Simulation summary

Al2W3Ti3C4 (space group P3m1, no. 156) / PET-OMAD-S (machine-learned potential) / lowest q = 0 optical phonon frequency ν_opt (minus sign if imaginary) 54.69 cm^-1
BiAgAuPd (space group R-3m, no. 166) / MACE-MPA-0 (machine-learned potential) / lowest q = 0 optical phonon frequency ν_opt (minus sign if imaginary) 27.99 cm^-1
Lu2GaAlO6 (space group R3) / PBEsol / lowest q = 0 optical phonon frequency ν_opt (minus sign if imaginary) 133.9 cm^-1 / mean clamped-ion dielectric constant 4.073 / mean long-wavelength refractive index 2.018 / birefringence (n_e − n_o) -0.065
Mg2ZnO3 (space group P-3m1), -0.75% biaxial strain in the (0001) plane / PBEsol / lowest q = 0 optical phonon frequency ν_opt (minus sign if imaginary) 144.9 cm^-1 / mean clamped-ion dielectric constant 3.697 / mean long-wavelength refractive index 1.923 / birefringence (n_e − n_o) -0.016